Simulation summary

At the r2SCAN level, Sc6Ru4FeCo in Pmma, orthorhombic (2:2 superlattice) shows a magnetization M of 0.20 μ_B/atom.
According to PET-OMat-S (machine-learned potential), Zr2Co2Pd in Immm has an E_f of -0.42 eV per atom.
At the LDA level, YGe2 in I41/amd shows a calculated bandgap of 0.00 eV. Experiment gives YGe2 (I41/amd) a band gap of 0 eV (Cc (tetragonal), a metal, no gap).
At the PET-OMAD-S (machine-learned potential) level, Ti2Nb2C3 in C2/m, monoclinic shows a Hill shear modulus of 131.9 GPa, a modulus of elasticity (Hill average) of 328.2 GPa, a ν_VRH of 0.244, a vL (polycrystal) of 7.807 km s⁻¹, a transverse elastic wave velocity in the polycrystal of 4.545 km s⁻¹ and a Debye temperature derived from elastic moduli of 659.5 K.
According to PBEsol, TaVIr2 in P4/mmm, tetragonal (3:3 superlattice) has an E_f of -0.51 eV per atom.
According to HSE06, Ta2Te2Se3S3 in C2 (2 + 2 superlattice) has a calculated bandgap of 0.00 eV.
At the WC level, NbPtSe3Te in P3m1, trigonal shows a density of electronic states g(E) within roughly 0.4 eV on either side of the Fermi level of 0.380 states/eV per atom.
According to PBEsol, HfPtCo2Ni2 in P-4m2, tetragonal (4:4 superlattice) has an average volume per atom of 12.4 A^3/atom.